Within r2SCAN+rVV10, the thallium scandium sulfide TlScS2 (P63/mmc) is found to have a density of 5.71 g/cm³, an energy above competing phases of -30 meV/atom and a cohesive energy of 4.79 eV/atom. Bi7ScMo6O30 (R-3) was studied in r2SCAN+U, where its shear modulus equals 32 GPa and its Young's modulus equals 78 GPa.